{"compound": "Cu7Al", "space_group": "#139", "method": "OFR2", "remark": "doubtful: it includes the strain energy of another functional's geometry", "formation enthalpy [eV per atom]": -0.09}